Simulation summary

Calculations on tetragonal In₂CoSc₃ (P4/mmm, tetragonal) with r²SCAN yield a maximum local magnetic moment of 1.61 μ_B, a saturation magnetization of 0.04 T, a spin polarization ratio at the Fermi energy (absolute value) of 18 % and a ferromagnetic stabilization energy relative to the lowest competing magnetic order of -12 meV per magnetic atom.

Calculations on a neutral thorium monovacancy in tetragonal HgRh₂Th₂ (P4/mbm, tetragonal) with r²SCAN yield a change in net magnetic moment per vacancy of 0.00 μ_B.